| Formula | Case | Method | Result | experiment |
|---|---|---|---|---|
| chalcopyrite As₂CdSi | substitutional Mo impurity at the Cd site (Mo_Cd), 10% Mo | DD-PBE0 | theoretical largest energy gap near the Fermi level 0.582 eV; theoretical ε(lowest unoccupied) − ε(highest occupied) 0.582 eV | undoped As2CdSi (chalcopyrite, I-42d): band gap 1.55 eV (at Γ) |
| 15R-SZn | substitutional Br impurity at the S site (Br_S) (site 1 of 5), 1 in 15 | PET-MAD-S 1.6 (machine-learned potential) | substitution energy 1.1 eV | - |